At the r2SCAN on HSE06 geometries level, a vacant aluminum site next to a substitutional gallium impurity at the aluminum site (Va_Al–Ga_Al) in α-Al2O3 in R-3c (charge 0, spin 3/2, about C1 symmetry, nucleus: Al with 6 O at 1.82 to 1.98 Å, 4.69 Å from the atom with the most spin, mean of 2 alike) (remark: a state with opposed spins is lower; the ground state is unsure) shows a ²⁷Al quadrupolar coupling constant of 3.13 MHz and a N↑ − N↓ in the atom's Voronoi cell of -0.005 electrons.

According to DFT-HSE06, a vacant nitrogen site next to a substitutional hafnium impurity at the aluminum site (Va_N–Hf_Al) in AlN (charge -1, spin 1/2, about C1 symmetry, nucleus: Al with 3 N at 1.93 to 1.95 Å, 2.83 Å from the atom with the most spin) has a ²⁷Al quadrupolar coupling constant of -5.20 MHz, an EFG asymmetry (V_xx − V_yy)/V_zz of 0.46, a N↑ − N↓ in the atom's Voronoi cell of 0.164 electrons, a net s-electron spin within the atom's projector augmented-wave sphere of 0.027 electrons, a p-projected spin magnetization within the atom's PAW sphere of 0.035 electrons and an integrated d spin density inside the atomic PAW sphere of 0.005 electrons.